Calculated properties

[r²SCAN] V2ReC (P63/mmc): enthalpy of formation = -0.4 eV atom⁻¹
[r²SCAN] Zr3TiN4 (zirconium titanium nitride) (No. 221): enthalpy of formation = -1.9 eV atom⁻¹
[r²SCAN] K2MgTe2 (potassium magnesium telluride) (No. 72): enthalpy of formation = -1.3 eV atom⁻¹
[r²SCAN] Sc2HfSe4 (scandium hafnium selenide) (No. 65): enthalpy of formation = -1.8 eV atom⁻¹
[r²SCAN] PdAuSe4 (palladium gold selenide) (No. 10): enthalpy of formation = -0.2 eV atom⁻¹
[r²SCAN] Mg4ZnSe5 (R3m): enthalpy of formation = -1.3 eV atom⁻¹
[r²SCAN] PdGeS (No. 29): enthalpy of formation = -0.5 eV atom⁻¹
[r²SCAN] AgBe2GaSe4 (I-42m): enthalpy of formation = -0.7 eV atom⁻¹
[r²SCAN] Be2TeS (No. 122): enthalpy of formation = -0.8 eV atom⁻¹
[HSE] AgGaSe2O8 (No. 12): enthalpy of formation = -0.8 eV atom⁻¹
[r²SCAN] RbNaTa2O6 (rubidium sodium tantalum oxide) (No. 123): enthalpy of formation = -2.9 eV atom⁻¹
[r²SCAN] HfZr intermetallic (No. 187): enthalpy of formation = 0.0 eV atom⁻¹
[r2SCAN+rVV10] MgSeO4 (P2/c), no spin: enthalpy of formation = -1.4 eV atom⁻¹ [measured: MgSeO4 (phase not stated): formation enthalpy = -968.51 kJ/mol (298 K)]
[r2SCAN+U] ZnNiAs2O7 (P21/c): enthalpy of formation = -1.5 eV atom⁻¹
[r²SCAN] Zr2AlSi2 (zirconium aluminum silicide) (No. 127): enthalpy of formation = -0.7 eV atom⁻¹
[r²SCAN] Ba3IrN3 (barium iridium nitride) (No. 176): enthalpy of formation = -0.6 eV atom⁻¹